CaCuSb (P6₃/mmc), (101̄3) slab; DFT (r2SCAN); surface energy: 0.8 J/m2
SrPtO₃ (P6₃cm); DFT (r2SCAN); density: 7.84 g/cm³; energy above competing phases: 17 meV/atom; cohesive energy: 4.90 eV/atom
W₂MoGa (P4/nmm); DFT (r2SCAN); formation energy: 0.0 eV/atom
CaCO₃ (calcium carbonate) (R3m), (123̄2) slab; DFT (r2SCAN) (remark: perhaps lowered by a distortion); surface energy: 0.7 J/m2 [experiment: CaCO3 (R-3c): surface energy = 0.23 J/m² (single crystal, 298 K)]
ScAlO₃ (scandium orthoaluminate) (R3̄), (011̄2) slab; DFT (r2SCAN) (remark: on (01−12), C next to Sc, H to O and Sc); barrier to splitting gaseous CH4 in r2SCAN: 0.70 eV; barrier to splitting adsorbed CH4 in r2SCAN: 0.99 eV; transition-state energy for splitting CH4 in r2SCAN: 0.70 eV
VB₃ (C2/m), (001) slab; DFT (r2SCAN); surface energy: 1.6 J/m2
BiAs₃O₆ (P3̄); r2SCAN+rVV10; shear modulus: 10 GPa; Young's modulus: 26 GPa
CaBe₅N₄ (I4̄); DFT (r2SCAN); density: 3.05 g/cm³; energy above competing phases: 111 meV/atom; cohesive energy: 5.16 eV/atom
Nb₅Ge₃C (P6₃/mcm), (112̄2) slab; r2SCAN+rVV10; surface energy: 2.3 J/m2
GeTe₂ (germanium ditelluride) (P6₃mc); r2SCAN+D4, harmonic; lowest optical phonon at Γ (negative if imaginary) by r2SCAN: 16 cm⁻¹; highest phonon at Γ without the LO shift by r2SCAN: 174 cm⁻¹; lowest phonon among the waves that double the cell (negative if imaginary) by r2SCAN: 11 cm⁻¹; most imaginary phonon (negative, or 0 if there is none) by r2SCAN: 0 cm⁻¹; top of the phonon spectrum by r2SCAN: 174 cm⁻¹; mean phonon frequency by r2SCAN: 96 cm⁻¹
Gd₂Ge₂O₇ (gadolinium digermanate) (C2/m); hybrid DFT (HSE06); largest atomic moment: 6.87 μB; magnetisation: 0.00 T; lead of parallel spins over the best other order: -1 meV per magnetic atom
NaAlGeO₄ (I4̄), (110) slab; DFT (r2SCAN); surface energy: 1.7 J/m2
Li₂Cu₂HgZnSn₂S₈ (P4̄), S vacancy (V_S); the study of a defect in HSE06 (with r2SCAN's lattice and size correction); defect's acceptor level by HSE06, above the valence-band top: 1.86 eV; distance of the anion vacancy's deepest level from a band edge, by HSE06: 0.07 eV
Pb2ZnSi2O7 (P-421m); mBJ; calculated excess of the least direct gap over the band gap in mBJ: 0.00 eV
HfSn3O8 (Pmma); hybrid DFT (HSE06); calculated band gap: 3.0 eV
BaLaHOF₂ (P4/nmm); G₀W₀@r2SCAN, before the exciton; calculated band gap by G0W0, before the exciton: 4.56 eV
LaV₃O₉ (C222₁); DFT (r2SCAN); shear modulus: 19 GPa; Young's modulus: 50 GPa
Li₂TbYTe₄ (Cm); r2SCAN+rVV10; volume: 29 Å³/atom
CrTa₂Re₂O₁₅ (C2), (001) slab; band alignment in G0W0 (on r2SCAN's bands); ionisation energy by G0W0: 9.94 eV; electron affinity by G0W0 at the most stable face: 7.15 eV
Ga4As2S3 (Cmc21), (010) surface; r2SCAN+rVV10; ionization potential: 6.1 eV
NaLiAl2Te4 (I-4); r2SCAN+rVV10; density: 3.88 g/cm³; energy above competing phases: 21 meV/atom; cohesive energy: 3.33 eV/atom
Ti₃Cr₂Si₃ (Cmcm); DFT (r2SCAN); shear modulus: 75 GPa; Young's modulus: 189 GPa
CuZn₂InSe₄ (I4̄2m), (110) slab; DFT (r2SCAN); surface energy: 0.4 J/m2
Co₂TaAl (Fm3̄m); DFT (r2SCAN); shear modulus: 121 GPa; Young's modulus: 305 GPa